{"compound": "C9H5N", "space_group": "P-1", "system": "at 1.5 GPa", "method": "rVV10", "calculated direct band gap [eV]": 2.788}
{"compound": "C₃H₆Cl₆Si₃", "space_group": "P1̄, triclinic", "method": "HSE06+D3(BJ)", "calculated direct band gap [eV]": 6.775, "mh* (harmonic average over directions) [m₀]": 2.780}
{"compound": "OsN₃O₃Br", "space_group": "P6₃mc, hexagonal", "method": "HSE06+D3", "calculated direct band gap [eV]": 2.158}
{"compound": "AuScBaTe₃", "space_group": "Cmcm, orthorhombic", "system": "-1.6% biaxial strain in the (001) plane", "method": "revPBE0", "calculated direct band gap [eV]": 1.783}
{"compound": "CdPb2SnS4", "space_group": "C2/m", "system": "on the lattice of MgPb2SnS4", "method": "LC-ωPBE", "remark": "doubtful: the step to a band edge, which was taken from another method's bands, may not hold here", "calculated direct band gap [eV]": 4.572}
{"compound": "Pt₂TiS₆", "space_group": "R3̄, rhombohedral", "method": "B3PW91", "calculated direct band gap [eV]": 2.279}
{"compound": "SiNH6F", "space_group": "R3m", "method": "M11-L", "calculated direct band gap [eV]": 4.549}
{"compound": "CH₃Cl₃Sn", "space_group": "Pnma, orthorhombic", "system": "at 6 GPa", "method": "DSH", "calculated direct band gap [eV]": 6.206}
{"compound": "TiHfGe₂O₈", "space_group": "Imm2, orthorhombic", "system": "-0.75% biaxial strain in the (001) plane", "method": "HSE06", "calculated direct band gap [eV]": 3.472, "strain energy [meV atom⁻¹]": 1.537, "average in-plane normal stress (+ tensile, − compressive) [GPa]": -2.970}
{"compound": "C6H4BrN3", "space_group": "Fdd2", "method": "r2SCAN+D3(BJ)", "calculated direct band gap [eV]": 3.249}
{"compound": "Ti₄Sn₃SrO₁₂", "space_group": "Amm2, orthorhombic", "system": "at 16 GPa", "method": "PBEsol", "calculated direct band gap [eV]": 0.624}
{"compound": "ordered InP₀.₆Sb₀.₄", "space_group": "Imm2, orthorhombic", "method": "HSE06", "calculated direct band gap [eV]": 0.263}